With PBE0, we obtain for YCrF6 [R-3] (-3% biaxial strain in the (0001) plane) a maximum atom-resolved spin moment of 2.576 Bohr magnetons, an energy difference ΔE with respect to the unstrained lattice of 2.309 meV per atom and an average in-plane stress (tensile positive) of -0.568 GPa.

Calculations on DyNi2O6 [P-31m] with DFT (PBEsol) yield a maximum atom-resolved spin moment of 5.038 Bohr magnetons.

With WC, we obtain for PdNiF6 [R-3] (sheared by +2.25% between the [0001] and [11-20] axes) a maximum atom-resolved spin moment of 1.563 Bohr magnetons, an energy difference ΔE with respect to the unstrained lattice of 1.071 meV per atom and a shear stress of 1.326 GPa.

Calculations on Li2CrOCl5 [Cm] with PBEsol+SOC yield a maximum atom-resolved spin moment of 1.013 Bohr magnetons and a maximum on-site orbital magnetic moment (absolute value) of 0.013 Bohr magnetons.

When LaFeO3 (Pnma) is measured, the ordered moment is 4.6 μB (for Fe). With AM05+U, we obtain for rhombohedral LaFeO3 a maximum atom-resolved spin moment of 4.416 Bohr magnetons.

With hybrid DFT (HSE06), we obtain for Cd2MnI5Cl [Cm] a maximum atom-resolved spin moment of 4.585 Bohr magnetons.

Calculations on BaSrCrTaO6 [F-43m] (P = 4 GPa) with DFT (r2SCAN) (remark: not the ground state) yield a maximum atom-resolved spin moment of 2.499 Bohr magnetons.

Calculations on ZrVI6 [P-31m] (P = 2 GPa) with PBEsol0 (remark: not the ground state) yield a maximum atom-resolved spin moment of 2.683 Bohr magnetons.